First-principles data

Calculations on delafossite InAgO2 (+2% uniaxial deformation along [11-20], cell otherwise fixed) with r²SCAN yield an energy relative to the unstrained cell of 2.980 meV/atom and a uniaxial stress, positive in tension of 3.420 GPa.
Calculations on ordered AuGaTe1.5Se0.5 (C2, No. 5) (biaxially strained by -3.6% in the (001) plane, cell otherwise fixed) with r²SCAN yield an energy relative to the unstrained cell of 30.97 meV/atom and a mean in-plane stress, positive in tension of -5.202 GPa.
Calculations on Al4P3As (P-4m2) (+1.6% uniaxial strain along [100], other dimensions held) with PET-OMat-S (machine-learned potential) yield an energy relative to the unstrained cell of 2.406 meV/atom and a uniaxial stress, positive in tension of 2.236 GPa.
With SG4, we obtain for K3F2Br (Immm, No. 71) (uniaxial strain ε = +3% along [100]) an energy relative to the unstrained cell of 1.122 meV/atom and a uniaxial stress, positive in tension of 0.563 GPa.